With GGA-PBE, we obtain for VNb3C2N2 in No. 187 a computed energy band gap of 0.00 eV.

With GGA-PBEsol, we obtain for a MgBaSi(100) slab in No. 129 (film 11.5 angstroms in thickness) a computed energy band gap of 0.00 eV.